Ti4InC2P (P-6m2), (11-20) surface, 7.8 Å film; DFT (LDA) (remark: doubtful: it includes the strain energy of another functional's geometry); surface energy per unit area 2.54 J m⁻²
NiAl2O4 (I41/amd), Ta substituting for Al, 1 in 8; HSE12s; net spin magnetization integrated over the cell 6 μB; maximum spin magnetic moment on a single atom 1.755 μB
gallium(II) sulfide (R3̄m), titanium atom occupying a gallium lattice site (TiGa), doped with 7.14% titanium; optB86b-vdW; computed electronic gap between occupied and empty levels 0.000 eV
barium copper selenide (BaCu₄Se₃) (Cmcm), bismuth atom occupying a selenium lattice site (BiSe) (6-fold site), 1/12 substitution; DFT-PBEsol; near-Fermi-level density of states (DOS, window half-width ≈ 0.4 eV) 0.232 states/eV per atom
Hg2InSe (C2/m), (010) surface, 10.2 Å film; vdW-DF2; electron affinity (EA) 3.91 eV
Sc2Cu2Sn (Cmmm); DFT-PBEsol; B_0 94 GPa
Cd₃PbSnSe₂Te₃ (C2); DFT-HSE06 (remark: doubtful: it includes the strain energy of another functional's geometry); alloy formation enthalpy from the Imm2 parent compounds Pb₄SnSe₂Te₃ and Cd₄SnSe₂Te₃ 7.972 meV/atom
calcium iridium oxide (CaIr₂O₆) (P3̄1m); DFT-HSE06; net spin moment 0.44 μB per atom
magnesium mercury zinc sulfide (MgHg₂Zn₅S₈) (P3m1), antimony atom occupying a zinc lattice site (SbZn) (site 4 of 5), 1/15 substitution; DFT (LDA) (remark: doubtful: the moment doesn't fit the electron count, so bands are partly filled on this k-mesh); computed largest energy gap near the Fermi level 0.610 eV; computed electronic gap between occupied and empty levels 0.000 eV
(001)-oriented K₂Ag₂GeSe₄ surface (Fddd), 10.7 Å thin film; MS0 (remark: doubtful: it includes the strain energy of another functional's geometry); surface energy per unit area 0.18 J m⁻²
Y4FeGa12 (Im-3m), neutral Y vacancy, 34-atom cell; PBEsol+DMFT; maximum long-time d-shell magnetic moment in the paramagnetic phase 1.276 μB; largest equal-time local magnetic moment of any d shell 2.060 μB
molybdenum boride (Mo₃B₂) (P4/mbm), arsenic atom occupying a molybdenum lattice site (AsMo) (6-fold site), 1/18 substitution; DFT-HSE06; substitution energy 3.45 eV
Ru₄FeGa₅ intermetallic (P4/mmm), (101) face, 11.7 Å thin film; PET-OMat-S (machine-learned potential); surface energy per unit area 1.95 J m⁻²
CuInO3 (R3m), (11-20) surface, 6.8 Å film; r2SCAN+D4 (remark: doubtful: the reference from which the result counts may be unsound); surface energy per unit area 1.24 J m⁻²
Ba6O5F (C2/m), (010) surface, 17.4 Å film; r2SCAN+D3(BJ); surface energy per unit area 1.08 J m⁻²
cobalt nickel boride (Co₅NiB₂) (C2); DFT-r2SCAN; near-Fermi-level density of states (DOS, window half-width ≈ 0.4 eV) 0.713 states/eV per atom; spin polarization near E_F -51.39 %; maximum spin magnetic moment on a single atom 1.770 μB